DFT results

Calculations on the cleavage of the Si–N bond of Si(NH2)2-NH in cyclic Si(NH2)2NH(SiH2NH)3, a cluster model for silicon nitride, by aqueous OH⁻ (3 further explicit waters, etchant at 1 mol/L, associative path) with ωB97M-V/SMD//B3LYP-D4 (remark: this method missed its lab check; ωB97M-V's Si-N barriers are far below those from measured etch rates) yield a ΔE‡_elec(gas) contribution to ΔG‡ (25 °C) of -36.1 kJ mol⁻¹, an implicit solvation contribution to the free energy barrier at 25 °C of 37.3 kJ mol⁻¹, a ΔZPE‡ at 25 °C of 10.8 kJ mol⁻¹, a thermal correction to ΔH‡ at 25 °C (ZPE not included) of -5.4 kJ mol⁻¹ and an entropic contribution (−TΔS‡) to the Gibbs free energy of activation at 25 °C of 67.1 kJ mol⁻¹.
With ωB97M-V/SMD//B3LYP-D4, we obtain for the aqueous cleavage of the In-O bond of InF2(H2O)-OIn(OH)2(H2O) (a cluster model of In2O3) by HF2⁻ (3 further explicit waters, etchant at 1 mol/L, a path on which the metal first binds the new group) (remark: this method missed its lab check; the metal has fewer neighbors than in many solids, so may react far more easily than its film; the metal may hold too few waters; ωB97M-V's barriers on metals are below measured ones; forms with a further bridge, which can be much lower, were left out) a ΔE‡_elec(gas) contribution to ΔG‡ (25 °C) of 25.1 kJ mol⁻¹, an implicit solvation contribution to the free energy barrier at 25 °C of 31.3 kJ mol⁻¹, a ΔZPE‡ at 25 °C of -8.5 kJ mol⁻¹, a thermal correction to ΔH‡ at 25 °C (ZPE not included) of 1.7 kJ mol⁻¹ and an entropic contribution (−TΔS‡) to the Gibbs free energy of activation at 25 °C of -4.6 kJ mol⁻¹.
Calculations on Sn-O bond breaking by HCl(aq) in SnO2 modeled as a SnF3-OSn(OH)3 cluster (3 further explicit waters, etchant at 1 mol/L, its parts already together, a path on which the metal first binds the new group) with ωB97M-V/SMD//B3LYP-D4 (remark: this method missed its lab check; the metal has fewer neighbors than in many solids, so may react far more easily than its film; the metal may hold too few waters; ωB97M-V's barriers on metals are below measured ones; forms with a further bridge, which can be much lower, were left out) yield a ΔE‡_elec(gas) contribution to ΔG‡ (25 °C) of 25.8 kJ mol⁻¹, an implicit solvation contribution to the free energy barrier at 25 °C of 39.3 kJ mol⁻¹, a ΔZPE‡ at 25 °C of 0.2 kJ mol⁻¹, a thermal correction to ΔH‡ at 25 °C (ZPE not included) of -1.8 kJ mol⁻¹ and an entropic contribution (−TΔS‡) to the Gibbs free energy of activation at 25 °C of 3.6 kJ mol⁻¹.
With ωB97M-V/SMD//B3LYP-D4, we obtain for HF-induced Si–C bond scission in Si(OH)3–CH3 (low-k OSG cluster model) in water (6 further explicit waters, etchant at 1 mol/L, associative path) (remark: this method missed its lab check) a ΔE‡_elec(gas) contribution to ΔG‡ (25 °C) of 87.4 kJ mol⁻¹, an implicit solvation contribution to the free energy barrier at 25 °C of 13.2 kJ mol⁻¹, a ΔZPE‡ at 25 °C of 8.1 kJ mol⁻¹, a thermal correction to ΔH‡ at 25 °C (ZPE not included) of -1.8 kJ mol⁻¹ and an entropic contribution (−TΔS‡) to the Gibbs free energy of activation at 25 °C of 57.6 kJ mol⁻¹.
With ωB97M-V/SMD//B3LYP-D4, we obtain for the aqueous oxidation of the Si-H bond of SiH2(GeH3)-H (a cluster model of SiGe) by H2O2 with HF (3 further explicit waters, etchant at 1 mol/L, its parts already together, multistep oxidation) (remark: this method missed its lab check) a ΔE‡_elec(gas) contribution to ΔG‡ (25 °C) of 115.5 kJ mol⁻¹, an implicit solvation contribution to the free energy barrier at 25 °C of -17.9 kJ mol⁻¹, a ΔZPE‡ at 25 °C of -2.5 kJ mol⁻¹, a thermal correction to ΔH‡ at 25 °C (ZPE not included) of 0.9 kJ mol⁻¹ and an entropic contribution (−TΔS‡) to the Gibbs free energy of activation at 25 °C of 45.0 kJ mol⁻¹.
Calculations on the aqueous-phase reaction of HF with Si(OH)3-SiF3 (Si cluster model) that breaks the Si-Si bond (3 further explicit waters, etchant at 1 mol/L, associative path) with ωB97M-V/SMD//B3LYP-D4 (remark: this method missed its lab check) yield a ΔE‡_elec(gas) contribution to ΔG‡ (25 °C) of -9.9 kJ mol⁻¹, an implicit solvation contribution to the free energy barrier at 25 °C of -23.9 kJ mol⁻¹, a ΔZPE‡ at 25 °C of 13.3 kJ mol⁻¹, a thermal correction to ΔH‡ at 25 °C (ZPE not included) of -2.2 kJ mol⁻¹ and an entropic contribution (−TΔS‡) to the Gibbs free energy of activation at 25 °C of 56.5 kJ mol⁻¹.
With ωB97M-V/SMD//B3LYP-D4, we obtain for water-induced Al–O bond scission in aqueous AlCl2(H2O)-OAl(OH)2(H2O) (a molecular model of Al2O3) (3 further explicit waters, in pure water, hydrolysis) (remark: this method missed its lab check; the metal has fewer neighbors than in many solids, so may react far more easily than its film; the metal may hold too few waters; ωB97M-V's barriers on metals are below measured ones; forms with a further bridge, which can be much lower, were left out) a ΔE‡_elec(gas) contribution to ΔG‡ (25 °C) of 80.2 kJ mol⁻¹, an implicit solvation contribution to the free energy barrier at 25 °C of -32.3 kJ mol⁻¹, a ΔZPE‡ at 25 °C of -1.4 kJ mol⁻¹, a thermal correction to ΔH‡ at 25 °C (ZPE not included) of -0.5 kJ mol⁻¹ and an entropic contribution (−TΔS‡) to the Gibbs free energy of activation at 25 °C of 1.6 kJ mol⁻¹.
With ωB97M-V/SMD//B3LYP-D4, we obtain for the Ge-Ge bond of the germanium cluster model GeH(GeH3)2-GeH3 undergoing oxidation by H2O2 plus HF in aqueous solution (3 further explicit waters, etchant at 1 mol/L, its parts already together, one-step oxidation) (remark: this method missed its lab check; B3LYP-D4 and ωB97M-V disagree, so the saddle may be misplaced; probably too high, as this functional overestimates saddles with a long O-O bond; ωB97M-V's barriers for Ge and SiGe are far above those from measured etch rates) a ΔE‡_elec(gas) contribution to ΔG‡ (25 °C) of 115.1 kJ mol⁻¹, an implicit solvation contribution to the free energy barrier at 25 °C of 5.9 kJ mol⁻¹, a ΔZPE‡ at 25 °C of -10.1 kJ mol⁻¹, a thermal correction to ΔH‡ at 25 °C (ZPE not included) of 4.6 kJ mol⁻¹ and an entropic contribution (−TΔS‡) to the Gibbs free energy of activation at 25 °C of 45.0 kJ mol⁻¹.
With ωB97M-V/SMD//B3LYP-D4, we obtain for the aqueous cleavage of the Si-H bond of Si(OH)-H on an edge of a ten-atom cage cut from silicon and capped with H, as on a (100) face (a cluster model of silicon) by HF2⁻ with NH4⁺ (3 further explicit waters, etchant at 1 mol/L, its parts already together, direct path with no adduct) (remark: this method missed its lab check) a ΔE‡_elec(gas) contribution to ΔG‡ (25 °C) of 97.0 kJ mol⁻¹, an implicit solvation contribution to the free energy barrier at 25 °C of -48.4 kJ mol⁻¹, a ΔZPE‡ at 25 °C of -4.8 kJ mol⁻¹, a thermal correction to ΔH‡ at 25 °C (ZPE not included) of 2.0 kJ mol⁻¹ and an entropic contribution (−TΔS‡) to the Gibbs free energy of activation at 25 °C of 49.2 kJ mol⁻¹.
Calculations on wet-chemical scission of the organosilicate low-k model compound Si(OH)2F–CH3 at its Si–C bond by OH⁻ plus N(CH3)4⁺ in aqueous medium (3 further explicit waters, etchant at 1 mol/L, its parts already together, associative path) with ωB97M-V/SMD//B3LYP-D4 (remark: this method missed its lab check; B3LYP-D4 and ωB97M-V disagree, so the saddle may be misplaced) yield a ΔE‡_elec(gas) contribution to ΔG‡ (25 °C) of 146.7 kJ mol⁻¹, an implicit solvation contribution to the free energy barrier at 25 °C of -7.4 kJ mol⁻¹, a ΔZPE‡ at 25 °C of -12.0 kJ mol⁻¹, a thermal correction to ΔH‡ at 25 °C (ZPE not included) of -1.8 kJ mol⁻¹ and an entropic contribution (−TΔS‡) to the Gibbs free energy of activation at 25 °C of 4.4 kJ mol⁻¹.
With ωB97M-V/SMD//B3LYP-D4, we obtain for the aqueous cleavage of the Si-Si bond of Si(OH)2-Si on an edge of a ten-atom cage cut from silicon and capped with H, as on a (100) face (a cluster model of silicon) by HF2⁻ with NH4⁺ (3 further explicit waters, etchant at 1 mol/L, its parts already together, associative path) (remark: this method missed its lab check) a ΔE‡_elec(gas) contribution to ΔG‡ (25 °C) of -7.4 kJ mol⁻¹, an implicit solvation contribution to the free energy barrier at 25 °C of -14.3 kJ mol⁻¹, a ΔZPE‡ at 25 °C of 11.2 kJ mol⁻¹, a thermal correction to ΔH‡ at 25 °C (ZPE not included) of -2.0 kJ mol⁻¹ and an entropic contribution (−TΔS‡) to the Gibbs free energy of activation at 25 °C of 60.9 kJ mol⁻¹.
Calculations on hydrolytic Ge–O scission in aqueous acid (H3O⁺) of the Ge(OH)F2-OSiH3 cluster representing the oxide of SiGe (3 further explicit waters, etchant at 1 mol/L, associative path) with ωB97M-V/SMD//B3LYP-D4 (remark: this method missed its lab check; probably too high, as the hydronium must stay beside the bond) yield a ΔE‡_elec(gas) contribution to ΔG‡ (25 °C) of -13.5 kJ mol⁻¹, an implicit solvation contribution to the free energy barrier at 25 °C of -9.7 kJ mol⁻¹, a ΔZPE‡ at 25 °C of 14.0 kJ mol⁻¹, a thermal correction to ΔH‡ at 25 °C (ZPE not included) of -6.0 kJ mol⁻¹ and an entropic contribution (−TΔS‡) to the Gibbs free energy of activation at 25 °C of 66.1 kJ mol⁻¹.
Calculations on the aqueous cleavage of the Ge-Si bond of Ge(OH)-Si at a corner of a ten-atom cage cut from silicon and capped with H, as on a (111) face, with Si elsewhere (a cluster model of SiGe) by water (3 further explicit waters, in pure water, direct path with no adduct) with ωB97M-V/SMD//B3LYP-D4 (remark: this method missed its lab check; ωB97M-V's barriers for Ge and SiGe are far above those from measured etch rates) yield a ΔE‡_elec(gas) contribution to ΔG‡ (25 °C) of 155.4 kJ mol⁻¹, an implicit solvation contribution to the free energy barrier at 25 °C of -41.3 kJ mol⁻¹, a ΔZPE‡ at 25 °C of -8.5 kJ mol⁻¹, a thermal correction to ΔH‡ at 25 °C (ZPE not included) of 0.4 kJ mol⁻¹ and an entropic contribution (−TΔS‡) to the Gibbs free energy of activation at 25 °C of 44.4 kJ mol⁻¹.
Calculations on the aqueous cleavage of the Si-C bond of SiH-CH2 at a corner of the cage Si4(CH2)6, whose other corners bear H (a cluster model of SiC) by OH⁻ (3 further explicit waters, etchant at 1 mol/L, direct path with no adduct) with ωB97M-V/SMD//B3LYP-D4 (remark: this method missed its lab check) yield a ΔE‡_elec(gas) contribution to ΔG‡ (25 °C) of 14.5 kJ mol⁻¹, an implicit solvation contribution to the free energy barrier at 25 °C of 64.8 kJ mol⁻¹, a ΔZPE‡ at 25 °C of 4.1 kJ mol⁻¹, a thermal correction to ΔH‡ at 25 °C (ZPE not included) of 4.8 kJ mol⁻¹ and an entropic contribution (−TΔS‡) to the Gibbs free energy of activation at 25 °C of 43.0 kJ mol⁻¹.
Calculations on the aqueous-phase reaction in which the HO2⁻ anion oxidizes the Si-H bond of a SiH(SiH3)(OH)-H cluster used to model silicon (3 further explicit waters, etchant at 1 mol/L, multistep oxidation) with ωB97M-V/SMD//B3LYP-D4 (remark: this method missed its lab check; probably too high, as this functional overestimates saddles with a long O-O bond) yield a ΔE‡_elec(gas) contribution to ΔG‡ (25 °C) of 49.4 kJ mol⁻¹, an implicit solvation contribution to the free energy barrier at 25 °C of 10.3 kJ mol⁻¹, a ΔZPE‡ at 25 °C of -4.6 kJ mol⁻¹, a thermal correction to ΔH‡ at 25 °C (ZPE not included) of -1.8 kJ mol⁻¹ and an entropic contribution (−TΔS‡) to the Gibbs free energy of activation at 25 °C of 7.7 kJ mol⁻¹.
With ωB97M-V/SMD//B3LYP-D4, we obtain for aqueous-phase H2O2 oxidation of the Ge-H bond in the GeH(GeH3)(OH)-H cluster model of Ge (3 further explicit waters, etchant at 1 mol/L, multistep oxidation) (remark: this method missed its lab check; ωB97M-V's barriers for Ge and SiGe are far above those from measured etch rates) a ΔE‡_elec(gas) contribution to ΔG‡ (25 °C) of 76.3 kJ mol⁻¹, an implicit solvation contribution to the free energy barrier at 25 °C of 31.3 kJ mol⁻¹, a ΔZPE‡ at 25 °C of -1.3 kJ mol⁻¹, a thermal correction to ΔH‡ at 25 °C (ZPE not included) of 1.3 kJ mol⁻¹ and an entropic contribution (−TΔS‡) to the Gibbs free energy of activation at 25 °C of 47.3 kJ mol⁻¹.